At the HSE06 hybrid DFT level, tetragonal Zn2PCl (I-42d, no. 122) shows a ΔEf of -0.6 eV/atom.